{"compound": "SnIrTe", "space_group": "P2_1/c", "system": "biaxially strained by -4.5% in the (001) plane", "method": "r2SCAN", "remark": "doubtful: two programs disagree under PBEsol", "elastic strain energy [meV per atom]": 83.64}
{"compound": "HfS2", "space_group": "R-3m", "system": "-0.5% uniaxial strain along [0001]", "method": "rev-vdW-DF2", "elastic strain energy [meV per atom]": 0.116, "uniaxial stress σ (positive in tension) [GPa]": -0.179}
{"compound": "AlGa2In2As5", "space_group": "I-4m2", "system": "biaxially strained by +1.6% in the (001) plane", "method": "r2SCAN", "elastic strain energy [meV per atom]": 3.917, "average of the two in-plane principal stresses (tension taken as positive) [GPa]": 1.542}
{"compound": "ordered Ge0.25Si0.75", "space_group": "R3m", "system": "biaxially strained by -0.8% in the (0001) plane", "method": "vdW-DF3-opt1", "elastic strain energy [meV per atom]": 1.723, "average of the two in-plane principal stresses (tension taken as positive) [GPa]": -1.679}
{"compound": "LiC2HO2", "space_group": "P-1", "system": "under uniaxial strain of +3% in the [100] direction, other dimensions fixed", "method": "r2SCAN", "elastic strain energy [meV per atom]": 1.464, "uniaxial stress σ (positive in tension) [GPa]": 1.546}
{"compound": "Ac2SeSBr2", "space_group": "P-4m2", "system": "(001)-plane biaxial strain: +1.5%, cell clamped out of plane", "method": "r2SCAN+D3(BJ)", "elastic strain energy [meV per atom]": 5.530, "average of the two in-plane principal stresses (tension taken as positive) [GPa]": 1.767}
{"compound": "Ge8SiC", "space_group": "Imm2", "system": "(001)-plane biaxial strain: -3.6%, cell clamped out of plane", "method": "HSE06", "elastic strain energy [meV per atom]": 36.46, "average of the two in-plane principal stresses (tension taken as positive) [GPa]": -8.727}
{"compound": "Be6S5O", "space_group": "P31m", "system": "biaxially strained by +1.6% in the (0001) plane", "method": "PBEsol", "elastic strain energy [meV per atom]": 4.988, "average of the two in-plane principal stresses (tension taken as positive) [GPa]": 3.905}
{"compound": "SrSbBiO6", "space_group": "P312", "system": "-3% axial strain in the [11-20] direction", "method": "r2SCAN", "elastic strain energy [meV per atom]": 5.819, "uniaxial stress σ (positive in tension) [GPa]": -3.920}
{"compound": "TiHfMg2O6", "space_group": "R3", "system": "+0.75% axial strain in the [0001] direction", "method": "PBEsol", "elastic strain energy [meV per atom]": 0.422, "uniaxial stress σ (positive in tension) [GPa]": 1.684}
{"compound": "LuBa2PO6", "space_group": "Fm-3m", "system": "biaxially strained by +0.8% in the (001) plane", "method": "PET-MAD-S 1.6 (machine-learned potential)", "elastic strain energy [meV per atom]": 1.581, "average of the two in-plane principal stresses (tension taken as positive) [GPa]": 2.504}
{"compound": "InBa2PO6", "space_group": "Fm-3m", "system": "(001)-plane biaxial strain: +2.25%, cell clamped out of plane", "method": "PBEsol", "elastic strain energy [meV per atom]": 13.30, "average of the two in-plane principal stresses (tension taken as positive) [GPa]": 7.255}
{"compound": "ScGaAl2N4", "space_group": "Pmm2", "system": "+2% biaxial strain in the (001) plane", "method": "PET-OMAD-S (machine-learned potential)", "elastic strain energy [meV per atom]": 5.385, "average of the two in-plane principal stresses (tension taken as positive) [GPa]": 3.732}
{"compound": "Sn4PtIr", "space_group": "P4/mmm", "system": "biaxially strained by +1.6% in the (001) plane", "method": "SG4", "remark": "doubtful", "elastic strain energy [meV per atom]": 6.320}
{"compound": "SnZn2GeP4", "space_group": "I-4", "system": "[100], [001] shear strain component = +3.6%", "method": "r2SCAN+D3(BJ)", "elastic strain energy [meV per atom]": 5.438, "τ [GPa]": 2.315}
{"compound": "L12 Ni3Si", "system": "+2% axial strain in the [110] direction", "method": "GFN1-xTB (tight binding)", "elastic strain energy [meV per atom]": 0.979, "uniaxial stress σ (positive in tension) [GPa]": 0.744}
{"compound": "ZrSe2I2", "space_group": "C2/m", "system": "+2% biaxial strain in the (001) plane", "method": "vdW-DF2", "elastic strain energy [meV per atom]": 4.805, "average of the two in-plane principal stresses (tension taken as positive) [GPa]": 1.060}
{"compound": "wurtzite CdTe", "space_group": "P63mc", "system": "+1.5% shear strain between [11-20] and [1-100]", "method": "r2SCAN", "elastic strain energy [meV per atom]": 0.324, "τ [GPa]": 0.196}
{"compound": "tetradymite (Bi2Te2S)", "space_group": "R-3m", "system": "[11-20], [0001] shear strain component = +3.6%", "method": "BEEF-vdW", "elastic strain energy [meV per atom]": 1.027, "τ [GPa]": 0.270}
{"compound": "Mn2CaP2", "space_group": "P-3m1", "system": "+1.5% axial strain in the [0001] direction", "method": "HISS", "remark": "doubtful", "elastic strain energy [meV per atom]": 1.312, "uniaxial stress σ (positive in tension) [GPa]": 1.391}
{"compound": "rock salt LiF", "system": "biaxially strained by +1.6% in the (110) plane", "method": "r2SCAN", "elastic strain energy [meV per atom]": 1.767, "average of the two in-plane principal stresses (tension taken as positive) [GPa]": 2.906}
{"compound": "monoclinic NiP2", "space_group": "C2/c", "system": "+3% biaxial strain in the (010) plane, other dimensions held", "method": "PBEsol", "elastic strain energy [meV per atom]": 22.18, "average of the two in-plane principal stresses (tension taken as positive) [GPa]": 7.916}
{"compound": "zinc blende HgTe", "system": "-0.5% axial strain in the [110] direction", "method": "r2SCAN", "elastic strain energy [meV per atom]": 0.083, "uniaxial stress σ (positive in tension) [GPa]": -0.165}
{"compound": "WO3", "space_group": "P-42_1m", "system": "biaxially strained by -1.5% in the (100) plane", "method": "r2SCAN", "remark": "doubtful: the cells may differ in a second way, such as a distortion that only some of them made, so their differences needn't come from the stated change", "elastic strain energy [meV per atom]": -0.952}
{"compound": "ZnMg2O3", "space_group": "P-6m2", "system": "biaxially strained by -1% in the (0001) plane", "method": "rigid-ion Morse (force field)", "elastic strain energy [meV per atom]": 1.988, "average of the two in-plane principal stresses (tension taken as positive) [GPa]": -2.945}
{"compound": "Ga5N3As2", "space_group": "R3m", "system": "biaxially strained by -1% in the (10-10) plane", "method": "HSE06", "elastic strain energy [meV per atom]": 2.338, "average of the two in-plane principal stresses (tension taken as positive) [GPa]": -2.400}
{"compound": "ScMnAsO", "space_group": "P4/nmm", "system": "+0.5% biaxial strain in the (001) plane", "method": "CHGNet 0.3.0 (machine-learned potential)", "elastic strain energy [meV per atom]": 0.382, "average of the two in-plane principal stresses (tension taken as positive) [GPa]": 0.717}
{"compound": "YCdRbBr5Cl", "space_group": "P1", "system": "+2% axial strain in the [001] direction", "method": "PBEsol", "elastic strain energy [meV per atom]": 0.291, "uniaxial stress σ (positive in tension) [GPa]": 0.129}
{"compound": "HgCaCl2", "space_group": "R-3m", "system": "[0001], [11-20] shear strain component = +3.38%", "method": "PET-OMat-S (machine-learned potential)", "remark": "doubtful: it relaxed to a cell whose proportions differ from the given one's by over 8%", "elastic strain energy [meV per atom]": 0.026, "τ [GPa]": 0.010}
{"compound": "AlIn2N3", "space_group": "P-3m1", "system": "biaxially strained by -1.6% in the (0001) plane", "method": "PBEsol", "elastic strain energy [meV per atom]": 8.856, "average of the two in-plane principal stresses (tension taken as positive) [GPa]": -7.849}
{"compound": "Cd3Zn2SSe4", "space_group": "Imm2", "system": "biaxially strained by +1.5% in the (001) plane", "method": "Stillinger-Weber (force field)", "elastic strain energy [meV per atom]": 3.470, "average of the two in-plane principal stresses (tension taken as positive) [GPa]": 1.460}
{"compound": "orthorhombic LaScO3", "space_group": "Pnma", "system": "+1.6% biaxial strain in the (001) plane", "method": "SevenNet-0 (machine-learned potential)", "elastic strain energy [meV per atom]": 5.038, "average of the two in-plane principal stresses (tension taken as positive) [GPa]": 3.620}